{"compound": "gaseous SnH3Ph", "system": "name: trihydrido(phenyl)tin", "method": "B2GP-PLYP-D3(BJ)//ωB97X-D3(BJ)", "remark": "not checked against measurements", "IE_v [eV]": 9.18, "adiabatic ionisation energy [eV]": 8.89}
{"compound": "a-Si3N4 with 4.3 NH2/nm² and 4.3 NH/nm²", "system": "reaction [C5H7O2]* + Mo(CO)6 → [C5H7O2]Mo(CO)5* + CO at a full inhibitor layer of acetylacetone (enol) (bound by Hacac + NH2* → C5H7O2* + NH3; 3.4 per nm²), supercell area 1.16 nm², p_gas = 10 Pa", "method": "transition-state theory on ωB97M-V//r²SCAN+rVV10", "remark": "not checked against measurements; its edge-sharing tetrahedra may be unusually reactive; one patch of a glass that a learned potential made; the slab has a lower form; with estimated vibrations", "log10(r_net / s⁻¹) per site at 150 °C, competing reactions neglected": -8.0, "log10(r_net / s⁻¹) per site at 250 °C, competing reactions neglected": -6.4, "log10(r_net / s⁻¹) per site at 350 °C, competing reactions neglected": -5.2}
{"compound": "wurtzite ZnO", "space_group": "P6_3mc", "system": "Mg on the Zn site (Mg_Zn), q = 0, C3v", "method": "RPBE at r²SCAN's lattice", "⟨d(Mg–O)⟩ over 4 O neighbors of the defect Mg [Å]": 1.950}
{"compound": "ruthenium cluster (n = 2) on a bare alpha-phase MoO3(010) substrate", "system": "unreacted adsorbed state", "method": "r²SCAN+rVV10", "remark": "this method missed its lab check; may include a change of the surface itself; an atom lies within the surface", "energy of the heaped or upright form less the flat-lying form [eV]": 0.23}
{"compound": "amorphous HfO2 surface bearing 6.7 OH groups per nm²", "system": "reaction C5H13O3Si* + H2O → C5H14O3Si + OH* at a full inhibitor layer of trimethoxy(propyl)silane (bound by Si(nPr)(OMe)3 + H* → SiC5H13O2* + CH4O; 2.5 per nm²), 1.19 nm² supercell", "method": "rev-vdW-DF2//r²SCAN+rVV10", "remark": "r2SCAN+rVV10 missed its lab check on layers' densities and losses; one patch of a glass that a learned potential made", "surface reaction barrier starting from the adsorbed state [eV]": 0.81, "ΔETS (vs. separated reactants) [eV]": 0.24, "energy of the adsorbed products relative to the separated reactants [eV]": -0.06, "reaction energy to the fully separated products, referenced to the separated reactants [eV]": 0.76, "desorption energy E_des of the gas-phase product [eV]": 0.82}
{"compound": "the aqueous cleavage of the Si-O bond of Si(OSiH3)2F-OSiH3 (a cluster model of SiO2) by H2PO4⁻", "system": "3 further explicit waters, etchant at 1 mol/L, associative path", "method": "PBE0-D3(BJ)/SMD//B3LYP-D4", "remark": "this method missed its lab check; the change with temperature is unreliable", "log10 of the Eyring rate constant per bond (s⁻¹) at 80 °C and 1 M etchant": 5.1, "log10 of the Eyring rate constant per bond (s⁻¹) at 160 °C and 1 M etchant": 4.6}
{"compound": "otherwise H-terminated Si(110)", "system": "band of the scissor of SiH2 bonded to two Si (one mode per cell) at the reacting site before the step Si2H5* → SiH* + SiH4(g) (at two bonded surface atoms (Si-Si2H5 and Si-H)), cell area 1.3 nm²", "method": "rev-vdW-DF2", "ω_harm [cm^-1]": 881}
{"compound": "low-density a-InGaZnO4 model with ρ = 5.24 g·cm⁻³", "system": "O atom (neighbours Zn at 1.92 Å (which has 3 O), Ga at 1.92 Å (4 O), Zn at 1.99 Å (4 O); 2.44 Å from the defect) at an O vacancy holding one H (charge +1; as H on metal; the missing O was bonded to 2 Ga and 1 Zn; nearest metals Ga at 1.8 Å, Ga at 2.1 Å, Zn at 2.7 Å, In at 3.6 Å and In at 3.9 Å)", "method": "HSE06 ΔSCF on r²SCAN geometries", "remark": "not checked against measurements; a learned potential made the glass; without the cell's charged background, about 0.2 eV higher per unit of positive charge", "oxygen 1s core-level binding energy minus its mean value in the film without defects [eV]": 0.23}
{"compound": "RuSi", "space_group": "Pm-3m", "method": "PBEsol + defect scattering theory", "remark": "not checked against measurements; may not be converged with the cell's size", "Δρ0 per at.% excess Ru, Si-vacancy-compensated, dilute limit [μΩ·cm]": 16.7, "Δρ0 per at.% excess Si, Ru-vacancy-compensated, dilute limit [μΩ·cm]": 7.74}
{"compound": "clean TiN(100)", "system": "reaction MoO2Cl2 → MoO2Cl2* (between the inhibitors) at a full inhibitor layer of pivalic acid (bound by tBuCOOH → C5H9O2* + ½ H2; 3.9 per nm²), less one molecule per cell,, 1.78 nm² supercell", "method": "rev-vdW-DF2//r²SCAN+rVV10", "remark": "not checked against measurements; the top may be a constrained point on the way into the layer", "ΔETS (vs. separated reactants) [eV]": -0.04}
{"compound": "the reaction TiBr4(g) + 13/3 Al(CH3)3(g) + 13/2 H2(g) → Al3Ti(s) + 4/3 AlBr3(g) + 13 CH4(g)", "method": "rev-vdW-DF2", "remark": "this method missed its lab check, putting depositions too far uphill", "ΔEel for the reaction [eV]": -9.42, "Gibbs free energy change at 200 °C for gaseous reactants and products each at 1 bar [eV]": -8.54, "Gibbs free energy change at 300 °C for gaseous reactants and products each at 1 bar [eV]": -8.58, "Gibbs free energy change at 400 °C for gaseous reactants and products each at 1 bar [eV]": -8.58}
{"compound": "OCHNCO adsorbed on Cu(111)", "method": "detailed balance with unit sticking on optB88-vdW//rev-vdW-DF2", "remark": "the same calculation in rev-vdW-DF2 missed its lab check on binding energies", "desorption rate constant at 200 °C, log10(k/s⁻¹)": 8.9, "desorption rate constant at 300 °C, log10(k/s⁻¹)": 10.5, "desorption rate constant at 400 °C, log10(k/s⁻¹)": 11.5}
{"compound": "bare Ru(0001)", "system": "ordered monolayer of the thiol C11H22S (R-SH → RS* + ½ H2, R = undec-10-enyl)", "method": "optB88-vdW on rev-vdW-DF2 geometries", "remark": "this kind of calculation missed its lab check", "most stable coverage by energy per molecule (among 3.97, 4.54 and 5.29) [molecules/nm²]": 4.54}
{"compound": "chlorine-terminated Si(001)-2×1 surface", "system": "reaction SiH4(g) + Cl* → H* + SiH3Cl(g) (exchange with a surface group; the two bonds swap partners) at a surface Ge atom next to Ge, 2.36 nm² surface cell", "method": "rev-vdW-DF2//r²SCAN+rVV10", "remark": "not checked against measurements; a higher saddle may lie on the way; includes a rearrangement after desorption; other bonds change too; the saddle covers only a later part of the step", "overall energy barrier including desorption (largest rise from any state to a later one) [eV]": 1.29}
{"compound": "alpha-quartz SiO2", "system": "H interstitial (H_i), charge -1, C1 symmetry, atom: the defect's H, with 1 Si as neighbours", "method": "r2SCAN meta-GGA", "on-site IFC along the stiffest principal axis (rest of the lattice fixed) [eV/Å²]": 15.1, "on-site IFC (intermediate axis, other atoms fixed) [eV/Å²]": 5.67, "smallest eigenvalue of the on-site force-constant matrix with all other atoms held fixed [eV/Å²]": 3.71, "harmonic ZPE(H) − ZPE(D) [meV]": 76}
{"compound": "substitution of H2O in [MoF(H2O)5]²⁺ by F⁻ to give [MoF2(H2O)4]⁺ in water", "method": "LC-ωPBE-D3(BJ)/SMD//B3LYP-D4 with no outer waters", "remark": "the same calculation in ωB97M-V/SMD missed its lab check; the method's mean absolute error on like measurements is 8.8 log units", "log10 of the stability constant at 25 °C": 18.2}
{"compound": "In2O3 (amorphous)", "system": "In atom (bonded to 6 O at 2.09 to 2.29 Å), sample 3, generated by quenching, no defect introduced", "method": "HSE06 on r²SCAN geometries", "remark": "such values missed their lab check, which had only other elements; a learned potential made the glass", "¹¹⁵In C_Q [MHz]": -285}
{"compound": "wurtzite Al0.83Sc0.17N containing 8.33 at.% lutetium relative to total cations", "system": "σ = 0, Al36Sc8Lu4N48 SQS (one configuration), lowest path found for P reversal of 48 f.u., no constraint on the path", "method": "DFT (PBEsol)", "remark": "not checked against measurements", "polarisation switching barrier [meV per formula unit]": 64.0}
{"compound": "zinc blende ZnO doped with 50% Cd on the cation sites", "system": "fully relaxed, single Zn24Cd24O48 SQS", "method": "HSE06 on r²SCAN+rVV10 geometries", "remark": "not checked against measurements", "energy difference from the wurtzite phase, E − E_wurtzite [meV per formula unit]": 22.1}
{"compound": "GaH2⁻ + NH3 dissociation channel of gas-phase GaH2(NH3)⁻ (a loose complex of fragments)", "method": "ωB97M-V//ωB97X-D3(BJ)", "remark": "not checked against measurements", "D(0 K) [eV]": 0.26}
{"compound": "gaseous SbCl2(SH)", "system": "name: dichloro(sulfanyl)antimony", "method": "ωB97X-D3(BJ)", "zero-point energy [eV]": 0.322, "lowest harmonic vibrational wavenumber [cm^-1]": 104, "maximum harmonic vibrational wavenumber [cm^-1]": 2752}
{"compound": "Mo(110) surface with a 1/2 ML (2×1) oxygen overlayer in threefold sites", "system": "O atom (bonded to C and Si, and to Mo of the surface) of intact adsorbed SiMe3(OMe), 0.89 nm⁻² coverage", "method": "RPBE ΔSCF on r²SCAN+rVV10 geometries", "remark": "not checked against measurements; at best metastable, as a reacted form is lower", "core-level O 1s binding-energy shift (relative to O bonded to C and Si in gaseous SiMe3(OMe), after adding the adsorbate-free surface's work function) [eV]": -0.06}
{"compound": "reaction Ru(s) + O2(g) → RuO2(s)", "method": "r²SCAN+rVV10//rev-vdW-DF2", "remark": "not checked against measurements", "ΔEel for the reaction [eV]": -3.73, "Gibbs free energy change at 200 °C for gaseous reactants and products each at 1 bar [eV]": -2.77, "Gibbs free energy change at 300 °C for gaseous reactants and products each at 1 bar [eV]": -2.58, "Gibbs free energy change at 400 °C for gaseous reactants and products each at 1 bar [eV]": -2.40}
{"compound": "isolated slab with 6 metal-atom layers built from bulk ferroelectric Pca21 ZrO2 in the (010) orientation", "system": "polar c axis, coverage of 1 H2O per 27 Å² on each face", "method": "r²SCAN+rVV10", "remark": "not checked against measurements; sensitive to the arrangement of H; the k-mesh can miss a band edge", "mean electron affinity χ of the two faces, referenced to the bulk conduction band minimum [eV]": 2.53}
{"compound": "clean RuAl(110)", "system": "C atom (bonded to H, 2 C and Mg; one of 4 alike) of intact adsorbed MgCp2, 1.00 nm⁻² coverage", "method": "r²SCAN on r²SCAN+rVV10 geometries", "remark": "partly dissociated, with a bond stretched by over 18%; at best metastable, as a reacted form is lower", "ground-state Bader charge of C [e]": -0.22, "Bader atomic charge q(C) in the core-hole final state, hole charge counted [e]": -1.32, "adsorbate's uptake of Bader electrons in response to core ionisation (overstates the charge transfer)": 0.72}
{"compound": "CHCHC(CHC)CHCH* + O* → CHCHC(CHC)CHC* + OH* on Ni(111)", "method": "r²SCAN+rVV10//rev-vdW-DF2", "remark": "not checked against measurements", "reaction energy at infinite separation of the adsorbed species [eV]": 0.08}
{"compound": "the gas-phase reaction ScF2 → ScF + F", "method": "ωB97M-V//PBE0-D3(BJ)", "remark": "not checked against measurements; spin-contaminated; a ground state's spin is unsure", "bond dissociation enthalpy at 298 K [kJ/mol]": 618.3, "Gibbs free energy of reaction at 298 K and 1 bar [kJ/mol]": 587, "Gibbs free energy of reaction at 500 K and 1 bar [kJ/mol]": 566, "Gibbs free energy of reaction at 700 K and 1 bar [kJ/mol]": 544}
{"compound": "pair of neutral Mn and Br atoms in vacuum", "system": "lowest-lying state found, central collision (b = 0), energy in the centre-of-mass frame", "method": "scalar-relativistic CCSD(T)", "remark": "not checked against measurements; less sure, as one determinant describes the pair poorly", "minimum approach distance at an energy of 1 eV [Å]": 1.791, "minimum approach distance at an energy of 3 eV [Å]": 1.700, "minimum approach distance at an energy of 10 eV [Å]": 1.516, "minimum approach distance at an energy of 100 eV [Å]": 1.026}
{"compound": "near-interface H interstitial in Si4O5N2/Si(001)", "system": "2.5 Å into the Si from interface 2, bonded to 2 Si at charge +1, bonded to 1 Si at charge -1", "method": "HSE06 hybrid DFT", "remark": "one site in one model; its depth differs with its charge; this method missed its lab check; includes rebonding", "mass-weighted atomic displacement on charge capture or emission, ΔQ (+1/-1) [amu^½ Å]": 5.8}
{"compound": "(100) surface of HfF4", "system": "reaction Hf* + 4 F* + Htfac(g) → Hf vacancy + HfF3(tfac)(g) + HF(g) (tfac = trifluoroacetylacetonate) at a top Hf atom (originally bonded to 6 F), 1.52 nm² surface cell", "method": "ωB97M-V//r²SCAN+rVV10", "remark": "r2SCAN+rVV10 missed its lab check on which materials etch", "overall ΔE per removed atom [eV]": 3.42}
{"compound": "4H-SiC", "system": "As on the Si site next to the O interstitial (As_Si–O_i), 4H polytype, charge -1, on the Si site with 4 C at 1.88 to 1.89 Å, atom: As with 4 C at 1.94 Å, part of the defect", "method": "r2SCAN meta-GGA", "ground-state Bader charge of As [e]": 1.29}
{"compound": "complexation reaction [TiCl4(H2O)2] + Cl⁻ ⇌ [TiCl5(H2O)]⁻ + H2O in aqueous solution", "method": "DLPNO-CCSD(T)/CBS//B3LYP-D4 plus ωB97M-V/SMD solvation with no outer waters", "remark": "the same calculation in ωB97M-V/SMD missed its lab check; the method's mean absolute error on like measurements is 9.5 log units", "log10 of the stability constant at 25 °C": 6.9}